Simulation summary

| Compound | Symmetry | Functional | Theoretical band-gap energy [eV] |
|---|---|---|---|
| Na₃SbSe₃ | P2₁3 | r2SCAN+rVV10 | 2.32 |